With G₀W₀@r2SCAN + r2SCAN relaxation energies, we obtain for Pt on Si's site in 4H-SiC (P63mc) (on the 2b site with 4 C neighbours at a mean 1.89 Å) (remark: spin-orbit coupling matters here, and is left out; less sure for a partly filled d or f shell; the host's gap may be too narrow; not converged with the cell's size; not checked against measurements) a transition level above valence band (+2/+1) of 0.73 eV.
With r2SCAN+rVV10, we obtain for Mn on Hf's site in free-standing monolayer 1T-HfS2 (remark: such values missed their lab check) a transition level above valence band (0/-1) of 1.04 eV, a transition level below conduction band (0/-1) of 0.59 eV, a transition level relative to the vacuum level (0/-1) of -5.67 eV, a transition level above valence band (-1/-2) of 1.67 eV, a transition level below conduction band (-1/-2) of -0.04 eV and a transition level relative to the vacuum level (-1/-2) of -5.04 eV.
Calculations on the sodium interstitial in scandium aluminum nitride ScAl$_7$N$_8$ (Cm, no. 8) (an ordered alloy) with r2SCAN with HSE06 band edges + a polaron self-interaction correction (remark: a lower state may be missing; the host's gap may be too narrow) yield a transition level above valence band (+1/0) of 4.69 eV and a transition level below conduction band (+1/0) of 0.66 eV.
With dielectric-dependent range-separated hybrid r2SCAN, we obtain for Ru on W's site beside a vacancy of Se in free-standing monolayer 2H-WSe2 (remark: such values missed their lab check) a transition level above valence band (+1/0) of 0.49 eV, a transition level below conduction band (+1/0) of 2.09 eV, a transition level relative to the vacuum level (+1/0) of -5.28 eV, a transition level above valence band (0/-1) of 1.95 eV, a transition level below conduction band (0/-1) of 0.63 eV and a transition level relative to the vacuum level (0/-1) of -3.82 eV.
With DFT-r2SCAN, we obtain for vanadium at a substitutional site in carbon (Fd$\bar{3}$m, no. 227) (in its lowest form at each charge) a transition level above valence band (+1/0) of 0.97 eV, a pressure coefficient of the transition level's height above the valence band (+1/0) of 7 meV/GPa and a pressure coefficient of the transition level's depth below the conduction band (+1/0) of -2 meV/GPa.
With DFT-HSE06, we obtain for Se on Ge's site in free-standing monolayer GeSe (puckered) (remark: the same atoms are lower as another defect; such values missed their lab check) a transition level above valence band (+1/0) of -0.09 eV, a transition level below conduction band (+1/0) of 1.99 eV, a transition level relative to the vacuum level (+1/0) of -5.20 eV, a transition level above valence band (0/-1) of 0.98 eV, a transition level below conduction band (0/-1) of 0.93 eV and a transition level relative to the vacuum level (0/-1) of -4.13 eV.
With r2SCAN+rVV10 with spin–orbit coupling, we obtain for a same-plane sulfur divacancy in freestanding single-layer GeS with the puckered structure (remark: such values missed their lab check) a transition level above valence band (+2/+1) of -0.60 eV, a transition level below conduction band (+2/+1) of 2.56 eV and a transition level relative to the vacuum level (+2/+1) of -5.94 eV.
Calculations on an added Tl atom in organosilicate glass (SiCOH), methyl-to-silicon ratio 2:3 (mean over cells' lowest sites) with HSE06 on r2SCAN geometries (remark: not checked against measurements; the glass is a bond-switching model; charge or spin leaves the guest in some cells; inside a band) yield a transition level above valence band (+2/+1) of -0.46 eV.
Calculations on the sodium interstitial in t-zirconia with r2SCAN with HSE06 band edges + a polaron self-interaction correction (remark: a lower state may be missing; the host's gap may be too narrow) yield a transition level above valence band (+1/0) of 5.25 eV and a transition level below conduction band (+1/0) of 0.46 eV.
Calculations on interstitial Si in wurtzite CdS (P63mc) with DFT-HSE06 (remark: a lower state may be missing; this method missed its lab check) yield a transition level above valence band (+2/0) of 1.89 eV and a transition level below conduction band (+2/0) of 0.34 eV.
With DFT-HSE06, we obtain for a boron atom occupying an oxygen lattice site in rhombohedral yttrium oxyfluoride (R$\bar{3}$m, no. 166) (remark: the host's gap may be too narrow) a transition level above valence band (+3/+1) of 4.35 eV, a transition level below conduction band (+3/+1) of 2.28 eV, a transition level above valence band (+1/-1) of 4.61 eV, a transition level below conduction band (+1/-1) of 2.02 eV, a transition level above valence band (-1/-2) of 5.06 eV and a transition level below conduction band (-1/-2) of 1.57 eV.
With r2SCAN+rVV10 with spin–orbit coupling, we obtain for Pt_ad on free-standing ML β-As (remark: depends on the cell's size; the same atoms are lower as another defect; such values missed their lab check) a transition level above valence band (+1/0) of -0.29 eV, a transition level below conduction band (+1/0) of 2.09 eV and a transition level relative to the vacuum level (+1/0) of -5.84 eV.
Calculations on a platinum atom occupying a silicon lattice site in β-silicon nitride (P6$_3$/m, no. 176) (in its lowest form at each charge) with DFT-r2SCAN (remark: not checked against measurements) yield a transition level above valence band (0/-1) of 1.58 eV, a pressure coefficient of the transition level's height above the valence band (0/-1) of 12 meV/GPa and a pressure coefficient of the transition level's depth below the conduction band (0/-1) of 2 meV/GPa.
With r2SCAN with HSE06 band edges, we obtain for the chlorine interstitial in alpha-beryllium oxide (remark: a lower state may be missing; the guest may have taken a host atom's site; a charge may not be stable; an unsure finite-size correction; the carriers may be the host's own; the host's gap may be too narrow; the carriers probably lie mostly on the host's atoms) a transition level above valence band (+2/+1) of 0.06 eV and a transition level below conduction band (+2/+1) of 9.51 eV.
With DFT-r2SCAN, we obtain for the nitrogen-on-oxygen substitutional defect in InGaZnO$_4$ (amorphous, low density, 5.24 g/cm³) (at an O site originally bonded to Zn at 1.99 Å, Zn at 2.00 Å, In at 2.05 Å, In at 2.16 Å) (remark: a learned potential made the glass; not checked against measurements, and a related check on crystals missed; one site in one model) a transition level above valence band (+1/-1) of 0.54 eV.
Calculations on a defect pair of a tungsten atom occupying a hafnium lattice site and an oxygen self-interstitial in HZO (Pc, no. 7) (an ordered alloy, in its lowest form at each charge) with DFT-r2SCAN (remark: not checked against measurements) yield a transition level above valence band (0/-1) of 2.81 eV, a pressure coefficient of the transition level's height above the valence band (0/-1) of -1 meV/GPa and a pressure coefficient of the transition level's depth below the conduction band (0/-1) of 14 meV/GPa.
With G₀W₀@r2SCAN + r2SCAN relaxation energies, we obtain for an antimony atom occupying an aluminum lattice site in alpha-alumina (remark: a charge may not be stable; the host's gap may be too narrow; not converged with the cell's size; not checked against measurements) a transition level above valence band (0/-1) of 7.70 eV and a transition level above valence band (-1/-2) of 7.76 eV.
With rev-vdW-DF2, we obtain for Ru_S point defect in suspended monolayer 2H-MoS$_2$ (remark: such values missed their lab check) a transition level above valence band (+1/0) of 0.15 eV, a transition level below conduction band (+1/0) of 1.57 eV, a transition level relative to the vacuum level (+1/0) of -6.01 eV, a transition level above valence band (0/-1) of 1.56 eV, a transition level below conduction band (0/-1) of 0.17 eV and a transition level relative to the vacuum level (0/-1) of -4.60 eV.
Calculations on an extra Mo atom in hydrogenated amorphous silicon carbonitride (SiCN:H) with 39% H (mean over cells' lowest sites) with PBEsol on r2SCAN geometries (remark: not checked against measurements; the glass is a bond-switching model; this method may prefer other sites; inside a band) yield a transition level above valence band (+3/+2) of -0.77 eV.
With r2SCAN with HSE06 band edges, we obtain for a tungsten atom occupying a silicon lattice site in sinoite (disilicon dinitride oxide) (remark: spin-orbit coupling matters here, and is left out; less sure for a partly filled d or f shell; the host's gap may be too narrow) a transition level above valence band (-1/-2) of 5.02 eV and a transition level below conduction band (-1/-2) of 1.60 eV.
With DFT-HSE06, we obtain for vanadium (V, which isn't a vacancy) on La's site in hexagonal La2O3 (P-3m1) (in its lowest form at each charge) (remark: not checked against measurements) a transition level above valence band (+2/+1) of 2.50 eV, a pressure coefficient of the transition level's height above the valence band (+2/+1) of -39 meV/GPa and a pressure coefficient of the transition level's depth below the conduction band (+2/+1) of 44 meV/GPa.
Calculations on substitutional Sb on the Ga site in freestanding GaS monolayer with DFT-HSE06 (remark: such values missed their lab check) yield a transition level above valence band (0/-1) of 2.62 eV, a transition level below conduction band (0/-1) of 0.61 eV, a transition level relative to the vacuum level (0/-1) of -4.15 eV, a transition level above valence band (-1/-2) of 3.37 eV, a transition level below conduction band (-1/-2) of -0.13 eV and a transition level relative to the vacuum level (-1/-2) of -3.40 eV.
Calculations on a phosphorus atom occupying a titanium lattice site in tausonite (strontium titanate) with HSE06 + a hydrogenic model with r2SCAN's band mass (remark: the host's gap is unsure; this method missed its lab check) yield a transition level above valence band (+1/0) of 3.33 eV and a transition level below conduction band (+1/0) of 0.00 eV.
Calculations on the phosphorus interstitial in rhombohedral antimony telluride (R$\bar{3}$m, no. 166) with DD-RSH-CAM + a hydrogenic model with r2SCAN's band mass (remark: an unsure finite-size correction; a lower state may be missing; spin-orbit coupling matters here, and is left out; this method missed its lab check) yield a transition level above valence band (0/-1) of 0.00 eV and a transition level below conduction band (0/-1) of 0.28 eV.